Within r²SCAN, ScPdZn in Cmcm is found to have a resistivity at 300 K of a square wire 8 nm wide in r2SCAN, with any correction for spin-orbit coupling of 23.0 μΩ cm, a Drude lifetime of the electrons at 300 K of 11.9 fs, a phonon-limited resistivity at 77 K by Ziman's formula in r2SCAN, with any correction for spin-orbit coupling of 2.90 μΩ cm, a plasma energy in r2SCAN of 4.86 eV, a rise of the phonon-limited resistivity with temperature at 300 K in r2SCAN, with any correction for spin-orbit coupling of 0.358 % per K and a ratio of the highest to the lowest resistivity by direction in r2SCAN, with any correction for spin-orbit coupling of 1.93.

SrTc4As2 in Cmmm was studied in r²SCAN, where its resistivity at 300 K of a square wire 8 nm wide in r2SCAN, with any correction for spin-orbit coupling equals 40.3 μΩ cm, its Drude lifetime of the electrons at 300 K in r2SCAN, with any correction for spin-orbit coupling equals 8.4 fs, its phonon-limited resistivity at 77 K by Ziman's formula in r2SCAN, with any correction for spin-orbit coupling equals 6.78 μΩ cm, its plasma energy in r2SCAN equals 3.56 eV, its rise of the phonon-limited resistivity with temperature at 300 K in r2SCAN, with any correction for spin-orbit coupling equals 0.367 % per K and its ratio of the highest to the lowest resistivity by direction in r2SCAN, with any correction for spin-orbit coupling equals 7.79.